Within DFT-PBEsol, SnCuLiMgS4 (I-4, #82) (under biaxial strain of +1% in the (001) plane) is found to have a lowest optical phonon at the zone centre (negative if imaginary) of 80.48 cm⁻¹.
Within DD-r2SCANH, IrBiS (P213) is found to have a calculated band gap of 1.2 eV.
AlIn2AsSb2 (I-4m2, #119) was studied in PBEsol+D3, where its calculated band gap equals 0.2 eV.
Within r2SCAN+D3(BJ), InBaSi2Ge (Imm2, #44) (remark: doubtful: it includes the strain energy of another functional's geometry) is found to have an energy of formation of -0.1 eV/atom.
Within DFT-r2SCAN, ordered Ga0.25In0.75As (Pmn21, #31) is found to have a density of 5.501 g/cm³, a mean distance to the nearest neighbour of 2.526 Å, a lattice constant a of 8.464 Å, a lattice constant b of 7.320 Å, a lattice constant c of 6.957 Å and a mean distance from the As site to its 4 nearest neighbours of 2.598 Å.
SnLu4C2Sb (P-6m2, #187) was studied in DFT-HSE06 (remark: without LO-TO splitting), where its top optical phonon equals 523 cm-1.
Within DFT-PBEsol, Mg3HgTe2Se2 (Cmm2, #35) is found to have a longitudinal speed of sound in a polycrystal of 3.514 km/s, a transverse speed of sound in a polycrystal of 1.664 km/s and an elastic Debye temperature of 179.4 K.
NbAsP (C2/m, #12) (+2.4% shear deformation between [001] and [010]) was studied in N12, where its energy relative to the unstrained cell equals 3.490 meV/atom and its shear stress equals 2.887 GPa.
Within PBEsol+U, AlFeLa2O6 (I4/m, #87) (under biaxial strain of -1.5% in the (001) plane) (remark: not the ground state) is found to have a largest spin moment on one atom of 4.258 μB.
Within DFT-r2SCAN, Zr2Co2Ag (Immm) (remark: without LO-TO splitting) is found to have a top optical phonon of 305 cm-1.
Within r2SCAN+D4, Hg2TeSe (Pmn21) is found to have an energy of mixing from HgSe and HgTe in the Pnma structure of 11.40 meV/atom.
LuLiSeTe (P3m1, #156) was studied in PET-MAD-S 1.6 (machine-learned potential), where its shear modulus (Hill average) equals 12.08 GPa, its Young's modulus (Hill average) equals 32.74 GPa, its elastic constant C11 equals 79.36 GPa, its elastic constant C12 equals 22.64 GPa, its elastic constant C13 equals 20.87 GPa and its elastic constant C33 equals 56.89 GPa.
Within DFT-PBEsol, Mo3TaC2N2 (P3m1, #156) is found to have an elastic constant C33 of 830.1 GPa, an elastic constant C44 of 282.2 GPa, a Poisson's ratio (Hill average) of 0.229, a longitudinal speed of sound in a polycrystal of 8.015 km/s, a transverse speed of sound in a polycrystal of 4.751 km/s and an elastic Debye temperature of 721.1 K.
Within DFT-HSE06, CuAgAu2 (Immm, #71) (remark: without LO-TO splitting) is found to have a top optical phonon of 168 cm-1.
Within MS2, RhScLiSb (F-43m, #216) is found to have a hole mass (harmonic mean over directions) of 0.350 m_e.
In4N3As (Pmm2, #25) was studied in DFT-PBEsol (remark: without LO-TO splitting), where its top optical phonon equals 522 cm-1.